Simulation summary

* InP, vacancy on the phosphorus sublattice (VP), charge +3, atom: In with 3 P at 2.49 Å, 3.1 Å from the defect: PBEsol ΔSCF on r2SCAN geometries (remark: such values missed their lab check, which had only other elements; one k-point can split like atoms by about 0.3 eV) In 3d core-level shift (CLS) referenced to the ideal bulk crystal 1.17 eV
* free-standing wurtzite (P6_3mc) AlN(0001) slab with 6 cation layers, 2 by 2 cell, the positive face taking up 3 Cl⁻ and the negative face the same number of H⁺ for every 33 Å²: r2SCAN+rVV10 (remark: not checked against measurements; sensitive to the arrangement of H) vacuum level of the positively polarized surface relative to the negatively polarized surface 4.43 eV
* amorphous SiO2 with 4.1 OH per nm², reaction O-H* + Ru(PhEt)(Et-chd) → O-Ru(PhEt)(Et-chd·H)* (Ru(PhEt)(Et-chd) = (1-ethyl-1,4-cyclohexadiene)(ethylbenzene)ruthenium) at a full inhibitor layer of bis(dimethylamino)dimethylsilane (bound by SiMe2(NMe2)2 + H* → SiC4H12N* + C2H7N; 2.1 per nm²), 1.45 nm² cell, gas at 10 Pa: transition-state theory on rev-vdW-DF2//r2SCAN+rVV10 (remark: not checked against measurements; a structure isn't fully relaxed; from a constrained structure, not a true saddle; includes a rearrangement of the surface; one patch of a glass that a learned potential made; the slab has a lower form; with estimated vibrations) decadic logarithm of the rate coefficient in s⁻¹ for reaction out of the adsorbed state at 250 °C -26.9
* cubic In2O3, gallium dopant on an indium site (GaIn), charge +1, spin 1/2, on the In site with 6 O at a mean 2.18 Å, about C1 symmetry, nucleus: O with 1 Ga at 2.13 Å and 2 In at 2.23 to 2.34 Å, with the most spin: PBEsol on HSE06 geometries isotropic hyperfine interaction with the oxygen-17 nucleus -19.8 MHz, ¹⁷O anisotropic HFCC A_aniso (A∥ = A_iso + 2A_aniso) -69.3 MHz, ¹⁷O quadrupole coupling constant -6.59 MHz, spin density integrated over the atom's Voronoi cell 0.469 electrons
* clean (110) surface of molybdenum, C atom (bonded to H and 2 C, and to Mo of the surface; C-C 1.43 to 1.46 Å, C-surface Mo 2.25 Å; one of 2 alike) of intact adsorbed benzotriazole, areal coverage of 0.89 per square nanometer: r2SCAN ΔSCF on r2SCAN+rVV10 geometries (remark: not checked against measurements) core-level C 1s binding-energy shift (relative to C bonded to H and 2 C in gaseous benzotriazole, 1.38 and 1.41 Å from its heavy neighbours, after adding the adsorbate-free surface's work function) -1.70 eV, initial-state part of the C 1s shift (relative to C bonded to H and 2 C in gaseous benzotriazole, 1.38 and 1.41 Å from its heavy neighbours, after adding the adsorbate-free surface's work function) 1.06 eV, final-state (screening) part of the C 1s shift (relative to C bonded to H and 2 C in gaseous benzotriazole, 1.38 and 1.41 Å from its heavy neighbours, after adding the adsorbate-free surface's work function) -2.76 eV
* t-HfO2 (P42/nmc), epitaxial constraint: polar phase (101), biaxial strain +1%, orientation chosen by lowest energy for this phase: r2SCAN+rVV10 crystallographic density 10.539 g/cm3, effective frequency of the polar lattice vibrations 144 cm^-1
* gas-phase dissociative ionization e⁻ + SnF(dmamp) → SnF + dmamp⁺ (rearranged) + 2 e⁻, dmamp: 1-dimethylamino-2-methyl-2-propoxo: B2GP-PLYP-D3(BJ)//ωB97X-D3(BJ) (remark: not checked against measurements) 0 K thermochemical limit for the reaction 9.07 eV
* Ti(CH3)(NH)Cl3(a) → Ti(NH)Cl3(a) + CH3(a), TiN(100), N/Ti termination: rev-vdW-DF2 Ti-C separation at the saddle point for the dissociating bond 3.70 angstrom, modulus of the imaginary harmonic frequency of the transition structure on a rigid slab 135 cm^-1, net Bader charge of the adsorbate at the transition state -1.37 e, ZPE difference between transition state and initial state 0.00 eV
* low-density a-InGaZnO4 (ρ = 5.53 g/cm³), O atom (bonded to 1 In and 2 Ga at 1.83 to 2.22 Å), defect-free quenched configuration #4: LAK on r2SCAN geometries (remark: such values missed their lab check; a learned potential made the glass) C_Q(¹⁷O) 5.16 MHz
* Ru(0001)-p(2×2)-O (θ = 1/4, hcp sites), surface O atom (bonded to 3 Ru, and to Ga of the adsorbate; level with the adsorbate-free surface's top heavy atom) beside intact adsorbed GaMe3, areal coverage of 0.99 per square nanometer: r2SCAN ΔSCF on r2SCAN+rVV10 geometries (remark: its lab check passed, but had no case like this; at best metastable, as a reacted form is lower) E_B(O 1s) (E_F = 0, calibrated to one experimental line) 530.39 eV
* HfO2:(In,Ta) in the polar Pca2₁ phase, on 12.5% and 12.5% of cation sites respectively, unstressed, disorder represented by a single Hf24In4Ta4O64 quasirandom cell: r2SCAN+rVV10 crystallographic density 10.185 g/cm3, effective frequency of the polar lattice vibrations 304 cm^-1
* formation of the NH2⁺/MoO2Cl⁻ ion pair in electron collisions with free MoO2Cl(NH2) molecules: B2GP-PLYP-D3(BJ)//ωB97X-D3(BJ) (remark: not checked against measurements; a ground state's spin is unsure) 0 K thermochemical limit for the reaction 12.83 eV
* Pt5TlAs (space group P4/mmm), r2SCAN structure: PBEsol + Boltzmann transport with a constant relaxation time (remark: the same calculation in r2SCAN missed its lab check on Hall coefficients for a constant mean free path; a component's sign depends on the scattering that is assumed) initial slope dρ_H/dB of the ordinary Hall resistivity for B ∥ a at 295 K (negative if electron-like) 9.62 ×10⁻¹⁰ m³/C, ordinary weak-field Hall coefficient at 295 K with the field along the c axis (negative for electron-like carriers) 8.82 ×10⁻¹⁰ m³/C, ordinary R_H at 295 K (low-field limit, directional average, negative if electron-like) 9.35 ×10⁻¹⁰ m³/C
* LuSn2 (space group Cmcm), r2SCAN structure, axes c < a < b: r2SCAN + spin-orbit coupling + Boltzmann transport with a constant mean free path (remark: the same calculation in r2SCAN missed its lab check; the mean Hall coefficient's sign depends on the scattering that is assumed) initial slope dρ_H/dB of the ordinary Hall resistivity for B ∥ a at 295 K (negative if electron-like) 0.616 ×10⁻¹⁰ m³/C, weak-field ordinary Hall coefficient at 295 K with the magnetic field along the b axis -0.158 ×10⁻¹⁰ m³/C, ordinary weak-field Hall coefficient at 295 K with the field along the c axis (negative for electron-like carriers) -0.038 ×10⁻¹⁰ m³/C, ordinary R_H at 295 K (low-field limit, directional average, negative if electron-like) 0.140 ×10⁻¹⁰ m³/C
* MgGa2 (space group P63/mmc), r2SCAN structure: HSE06 average Fermi velocity 10.1 ×10⁵ m/s
* cubic Sc2O3 (space group Ia-3), vacancy of O next to a vacancy of Sc, charge -1, on the Sc site with 6 O at 2.08 to 2.16 Å: r2SCAN (remark: such values missed their lab check, which had only other elements) Sc 2p XPS binding energy shift from the pristine host (initial-state approximation, one atom 4.1 Å away from the defect center) -0.75 eV